First-principles data

Task: estimate the GGA-PBE result for rock-salt BaSe.
Answer: elastic stiffness constant C33 80.1 GPa, elastic stiffness constant C44 15.7 GPa and elastic stiffness constant C66 15.7 GPa